Simulation summary

Calculations on Co$_{2}$Fe$_{3}$ (C2/c) with DFT (PBEsol) yield a lowest optical phonon at the zone centre (negative if imaginary) of 175.8 cm⁻¹.
With rev-vdW-DF2, we obtain for Se$_{6}$SnTiZr (P312) a lowest optical phonon at the zone centre (negative if imaginary) of 37.26 cm⁻¹.
With MACE-MPA-0 (machine-learned potential), we obtain for Co$_{4}$CuPt$_{3}$ (Cm) a lowest optical phonon at the zone centre (negative if imaginary) of 51.74 cm⁻¹.
With DFT (PBEsol), we obtain for MnCoSn (I4mm) a lowest optical phonon at the zone centre (negative if imaginary) of 153.0 cm⁻¹.
Calculations on Co$_{2}$Hf$_{3}$Pt$_{2}$Si$_{5}$ (Pmm2) with MACE-MPA-0 (machine-learned potential) yield a lowest optical phonon at the zone centre (negative if imaginary) of 67.93 cm⁻¹.
With DFT (PBEsol), we obtain for Hf3ZrO8 (P-4m2) (-3% biaxial strain in the (110) plane, other dimensions held) a lowest optical phonon at the zone centre (negative if imaginary) of 64.44 cm⁻¹, a mean electronic relative permittivity of 5.326 and a long-wavelength refractive index (mean over directions) of 2.308.
With DFT (PBEsol), we obtain for kotulskite (PdTe) (P63/mmc) (+1.5% shear strain between [1-100] and [0001]) a lowest optical phonon at the zone centre (negative if imaginary) of 77.51 cm⁻¹.
With HSE06+D3(BJ), we obtain for AsCaRu (P4/nmm) a lowest optical phonon at the zone centre (negative if imaginary) of 150.8 cm⁻¹.
With MACE-MPA-0 (machine-learned potential), we obtain for Sc2B3N5 (I-4m2) a lowest optical phonon at the zone centre (negative if imaginary) of -100.7 cm⁻¹.
Calculations on Bi$_{2}$O$_{6}$PbZr (R3) with MACE-MPA-0+D3(BJ) (machine-learned potential) yield a lowest optical phonon at the zone centre (negative if imaginary) of 70.75 cm⁻¹.
Calculations on AuMg$_{2}$Pt$_{9}$ (P4/mmm) with PET-OMat-S (machine-learned potential) yield a lowest optical phonon at the zone centre (negative if imaginary) of 48.77 cm⁻¹.
Calculations on C$_{6}$H$_{12}$N$_{2}$S$_{4}$ (P$\bar{1}$) with PBEsol+D3(BJ) yield a lowest optical phonon at the zone centre (negative if imaginary) of 73.54 cm⁻¹.